compound	symmetry	case	method	work function Φ [eV]
CoCrSi2	P21	(001)-oriented surface, 9.0 Å thick	r2SCAN meta-GGA	3.93
CuIn2	C2/m	(010)-oriented surface, 3.5 Å thick	DFT (PBEsol)	3.99